Q: What does r²SCAN with spin–orbit coupling give for monoclinic RbPbNbO4 in P21/m, no. 11?
A: The spin splitting ΔEVB is 0.00 meV, the valence-band spin-splitting coefficient α is 0.00 eV Å, the SOC-induced conduction-band spin splitting is 0.00 meV and the linear spin-splitting coefficient of the conduction band is 0.00 eV Å.

Q: What does r²SCAN with spin–orbit coupling give for triclinic Ca10AlTi8NbSi10O50 in P-1, no. 2?
A: The spin splitting ΔEVB is 0.00 meV, the valence-band spin-splitting coefficient α is 0.00 eV Å, the SOC-induced conduction-band spin splitting is 0.00 meV and the linear spin-splitting coefficient of the conduction band is 0.00 eV Å.

Q: What does r²SCAN with spin–orbit coupling give for trigonal SrSnTeO6 in P312, no. 149?
A: The spin splitting ΔEVB is 7 meV and the SOC-induced conduction-band spin splitting is 0.00 meV.

Task: estimate the r²SCAN with spin–orbit coupling result for C6H6LaNO8S in P-1.
Answer: spin splitting ΔEVB 0.00 meV, valence-band spin-splitting coefficient α 0.00 eV Å, SOC-induced conduction-band spin splitting 0.00 meV and linear spin-splitting coefficient of the conduction band 0.00 eV Å

Task: estimate the r²SCAN with spin–orbit coupling result for trigonal Hf(HPO3)2 in P-3m1, no. 164.
Answer: spin splitting ΔEVB 0.00 meV, valence-band spin-splitting coefficient α 0.00 eV Å, SOC-induced conduction-band spin splitting 0.00 meV and linear spin-splitting coefficient of the conduction band 0.00 eV Å

Q: What does r²SCAN with spin–orbit coupling give for tetragonal Sr3Sn2O7 in I4/mmm, no. 139?
A: The spin splitting ΔEVB is 0.00 meV, the valence-band spin-splitting coefficient α is 0.00 eV Å, the SOC-induced conduction-band spin splitting is 0.00 meV and the linear spin-splitting coefficient of the conduction band is 0.00 eV Å.

Q: What does r²SCAN with spin–orbit coupling give for trigonal NaLuTe2 in P-3m1, no. 164?
A: The spin splitting ΔEVB is 0.00 meV, the valence-band spin-splitting coefficient α is 0.00 eV Å, the SOC-induced conduction-band spin splitting is 0.00 meV and the linear spin-splitting coefficient of the conduction band is 0.00 eV Å.

Task: estimate the r²SCAN with spin–orbit coupling result for Cs2LiNp3O12 in R-3m.
Answer: spin splitting ΔEVB 0.00 meV, valence-band spin-splitting coefficient α 0.00 eV Å, SOC-induced conduction-band spin splitting 0.00 meV and linear spin-splitting coefficient of the conduction band 0.00 eV Å

Q: What does r²SCAN with spin–orbit coupling give for monoclinic C48H26S2 in C2, no. 5?
A: The spin splitting ΔEVB is 0.00 meV and the SOC-induced conduction-band spin splitting is 0.00 meV.

Q: What does r²SCAN with spin–orbit coupling give for monoclinic Na3Ce2NpN6 in C2/m, no. 12?
A: The spin splitting ΔEVB is 0.00 meV, the valence-band spin-splitting coefficient α is 0.00 eV Å, the SOC-induced conduction-band spin splitting is 0.00 meV and the linear spin-splitting coefficient of the conduction band is 0.00 eV Å.

Q: What does r²SCAN with spin–orbit coupling give for monoclinic sodium aluminium diphosphate in P21/c, no. 14?
A: The spin splitting ΔEVB is 0.00 meV, the valence-band spin-splitting coefficient α is 0.00 eV Å, the SOC-induced conduction-band spin splitting is 0.00 meV and the linear spin-splitting coefficient of the conduction band is 0.00 eV Å.

Q: What does r²SCAN with spin–orbit coupling give for triclinic C16H26FeSe2Si2 in P-1, no. 2?
A: The spin splitting ΔEVB is 0.00 meV, the valence-band spin-splitting coefficient α is 0.00 eV Å, the SOC-induced conduction-band spin splitting is 0.00 meV and the linear spin-splitting coefficient of the conduction band is 0.00 eV Å.

Task: estimate the r²SCAN with spin–orbit coupling result for triclinic RbKSiOSeS in P-1, no. 2.
Answer: spin splitting ΔEVB 0.00 meV, valence-band spin-splitting coefficient α 0.00 eV Å, SOC-induced conduction-band spin splitting 0.00 meV and linear spin-splitting coefficient of the conduction band 0.00 eV Å

Task: estimate the r²SCAN with spin–orbit coupling result for orthorhombic calcium metavanadate in Pmn21, no. 31.
Answer: spin splitting ΔEVB 0.00 meV and SOC-induced conduction-band spin splitting 6 meV

Task: estimate the r²SCAN with spin–orbit coupling result for WMoTeSe3 in P-6m2.
Answer: spin splitting ΔEVB 61 meV, valence-band spin-splitting coefficient α 0.80 eV Å and SOC-induced conduction-band spin splitting 20 meV

Task: estimate the r²SCAN with spin–orbit coupling result for monoclinic Na3YBi2S6 in C2/m, no. 12.
Answer: spin splitting ΔEVB 0.00 meV, valence-band spin-splitting coefficient α 0.00 eV Å, SOC-induced conduction-band spin splitting 0.00 meV and linear spin-splitting coefficient of the conduction band 0.00 eV Å

Q: What does r²SCAN with spin–orbit coupling give for half-Heusler TiNiSi?
A: The spin splitting ΔEVB is 0.00 meV and the SOC-induced conduction-band spin splitting is 0.00 meV.

Task: estimate the r²SCAN with spin–orbit coupling result for tetragonal Sr3PbCl8 in I4/mmm, no. 139.
Answer: spin splitting ΔEVB 0.00 meV, valence-band spin-splitting coefficient α 0.00 eV Å, SOC-induced conduction-band spin splitting 0.00 meV and linear spin-splitting coefficient of the conduction band 0.00 eV Å

Task: estimate the r²SCAN with spin–orbit coupling result for monoclinic NaHBrCl in Cm, no. 8.
Answer: spin splitting ΔEVB 9 meV, valence-band spin-splitting coefficient α 0.11 eV Å and SOC-induced conduction-band spin splitting 0.00 meV

Task: estimate the r²SCAN with spin–orbit coupling result for monoclinic Zr2ON2 in C2, no. 5.
Answer: spin splitting ΔEVB 8 meV and SOC-induced conduction-band spin splitting 8 meV

Q: What does r²SCAN with spin–orbit coupling give for RbAg2SbS4 in I-42m?
A: The spin splitting ΔEVB is 0.00 meV and the SOC-induced conduction-band spin splitting is 0.00 meV.

Q: What does r²SCAN with spin–orbit coupling give for Sr6CaSn(BO3)6 in R-3?
A: The spin splitting ΔEVB is 0.00 meV, the valence-band spin-splitting coefficient α is 0.00 eV Å, the SOC-induced conduction-band spin splitting is 0.00 meV and the linear spin-splitting coefficient of the conduction band is 0.00 eV Å.

Q: What does r²SCAN with spin–orbit coupling give for orthorhombic Cs2KAlAs2 in Ibam, no. 72?
A: The spin splitting ΔEVB is 0.00 meV, the valence-band spin-splitting coefficient α is 0.00 eV Å, the SOC-induced conduction-band spin splitting is 0.00 meV and the linear spin-splitting coefficient of the conduction band is 0.00 eV Å.

Task: estimate the r²SCAN with spin–orbit coupling result for Li3AlF6 in Pna21.
Answer: spin splitting ΔEVB 0.00 meV and SOC-induced conduction-band spin splitting 0.00 meV